{"compound": "Mg₂Pb₃S₄Se", "space_group": "No. 160", "method": "DFT-HSE06", "calculated lowest direct bandgap [eV]": 1.974}
{"compound": "SrCd5O6", "space_group": "C2/m", "method": "MACE-MPA-0+D3(BJ) (machine-learned potential)", "Θ_D (elastic) [K]": 335.4}
{"compound": "ScBiS3", "space_group": "R3c", "system": "-0.8% uniaxial strain along [1-100]", "method": "DFT-HSE06", "calculated VBM–CBM gap [eV]": 2.42}
{"compound": "AuFeO2", "space_group": "R-3m", "method": "DFT-PBEsol", "remark": "doubtful: it relaxed to a cell whose proportions differ from the given one's by over 8%", "wavenumber of the lowest-lying optical phonon at the Brillouin zone centre (negative if imaginary) [1/cm]": 98.71}
{"compound": "Heusler ZrPd₂In", "method": "DFT-r2SCAN", "ΔH_f [eV/atom]": -0.76}
{"compound": "GaAl2BP4", "space_group": "P3m1", "method": "r²SCAN-L", "ΔH_f [eV/atom]": -0.41}
{"compound": "MgPbSn₄Se₃S₃", "space_group": "No. 10", "method": "MACE-MPA-0 (machine-learned potential)", "Θ_D (elastic) [K]": 213.6}
{"compound": "Si5C4Ge", "space_group": "I-4", "method": "r²SCAN+rVV10", "ΔH_f [eV/atom]": -0.03}
{"compound": "Ti5In", "space_group": "P2/m", "method": "SCAN", "density of states within about 0.4 eV of the Fermi energy [states/eV per atom]": 1.247}
{"compound": "V2Co3", "space_group": "I4/mmm", "method": "DFT (LDA)", "ΔH_f [eV/atom]": -0.15}
{"compound": "HfPd₃Zn₂", "space_group": "No. 123", "method": "DFT (LDA)", "density of states within about 0.4 eV of the Fermi energy [states/eV per atom]": 0.455}
{"compound": "MgPt₃Ag₂", "space_group": "No. 164", "method": "PET-OMat-S (machine-learned potential)", "remark": "without LO-TO splitting", "highest optical phonon frequency at Γ [1/cm]": 259}
{"compound": "CaMgSe₂", "space_group": "No. 123", "method": "DFT-r2SCAN", "directionally averaged hole effective mass (harmonic mean) [m_0]": 0.383}
{"compound": "LiRhF₄", "space_group": "No. 65", "system": "+1.2% axial strain in the [010] direction", "method": "DFT-HSE06", "calculated lowest direct bandgap [eV]": 3.980, "strain energy [meV per atom]": 0.137, "uniaxial stress σ (positive in tension) [GPa]": 0.265}
{"compound": "TaCo2Ni", "space_group": "P4/mmm", "method": "PET-OMat-S (machine-learned potential)", "C44 [GPa]": 151.7, "VRH Poisson's ratio": 0.278, "longitudinal sound velocity v_l (polycrystalline) [km/s]": 5.534, "S-wave velocity of the polycrystalline material [km/s]": 3.070, "Θ_D (elastic) [K]": 443.3}
{"compound": "Ce₂O₂Se", "space_group": "No. 164", "method": "AM05+U", "calculated VBM–CBM gap [eV]": 0.00}
{"compound": "Ti₂MoNbC₄", "space_group": "No. 99", "method": "r²SCAN+SOC", "volume [Å3/atom]": 10.5}
{"compound": "SrScInSnO₆", "space_group": "No. 146", "method": "GW (G0W0 from r²SCAN)", "calculated lowest direct bandgap [eV]": 4.495}
{"compound": "Pd₅Mn", "space_group": "No. 65", "method": "r²SCAN+rVV10", "ΔH_f [eV/atom]": -0.28}
{"compound": "BaSiO3", "space_group": "R-3m", "system": "-4.5% uniaxial strain along [1-100]", "method": "AM05", "volume [Å3/atom]": 11.5}
{"compound": "Ba₂SrTe₃", "space_group": "No. 164", "method": "RPA@r²SCAN", "ΔH_f [eV/atom]": -2.07}
{"compound": "CoPt₂Fe₂", "space_group": "No. 107", "method": "DFT (LDA)", "magnetic moment per atom [Bohr magnetons per atom]": 1.59}
{"compound": "IrNiSi₄", "space_group": "No. 166", "method": "revTPSS", "calculated VBM–CBM gap [eV]": 0.00}
{"compound": "InGaAlN₃", "space_group": "No. 156", "system": "biaxial ε_∥ = -2%, (11-20) plane", "method": "DFT-r2SCAN", "strain energy [meV per atom]": 12.12, "average in-plane stress (tensile positive) [GPa]": -7.659}